Calculated properties

HISS gives the (100) surface of Ca6GaAl (I4/mmm) (7.9 Å film) a workfunction of 3.02 eV.
r2SCAN+rVV10 predicts that Au2CoCuSn4(11-20) surface (P3m1, no. 156) (10.3 Å film) has a workfunction of 4.60 eV.
SCAN+rVV10 gives Ag4Al3(11-20) surface (R-3m, no. 166) (7.2 Å film) a workfunction of 4.22 eV.
DFT (r2SCAN) predicts that GaMnRuTa(1 1 0) surface (F-43m, no. 216) (8.5 Å film) has a workfunction of 4.58 eV.
DFT-PBEsol predicts that CoGaPtTi(1 0 0) surface (I-4m2, no. 119) (5.8 Å film) has a workfunction of 4.40 eV.
DFT (r2SCAN) predicts that Ge2NSc2Ti2(1 0 0) surface (I4/mmm, no. 139) (6.0 Å film) has a workfunction of 3.74 eV.
DFT (r2SCAN) predicts that ordered TiIn0.8Al0.2(1 0 1) surface (P4/mmm, no. 123) (5.8 Å film) has a workfunction of 3.60 eV.
optB88-vdW predicts that AgCo3Cu2(11-20) surface (P3m1, no. 156) (3.8 Å film) has a workfunction of 4.22 eV.
DFT (r2SCAN) gives FeNi2Pt(1 0 0) surface (I-4m2, no. 119) (5.4 Å film) a workfunction of 4.84 eV.
hybrid DFT (HSE06) predicts that Ni4Rh5(0 0 1) surface (I4/mmm, no. 139) (7.3 Å film) (remark: doubtful) has a workfunction of 4.42 eV.
optB86b-vdW predicts that L12 Pt3Zr(1 1 1) surface (9.2 Å film) has a workfunction of 5.25 eV.
SCAN+rVV10 predicts that a sheet of Ni5SiSe2 has a workfunction of 4.79 eV.
DFT (r2SCAN) predicts that Ag2Cu4Ni(1 0 0) surface (I4mm, no. 107) (5.5 Å film) (remark: doubtful: the cells may differ in a second way, such as a distortion that only some of them made, so their differences needn't come from the stated change) has a workfunction of 4.39 eV.
DFT-PBEsol predicts that the (110) surface of TiWMoAl (F-43m) (8.8 Å film) has a workfunction of 4.61 eV.
DFT-PBEsol predicts that the (11-20) surface of Ta6Nb (R-3) (12.3 Å film) has a workfunction of 4.28 eV.
DFT (r2SCAN) predicts that a (100) film of MnNi4Ge (about 11 Å thick (on the ordered crystal's own axes), with Au for the outermost Ni) has a workfunction of 4.95 eV.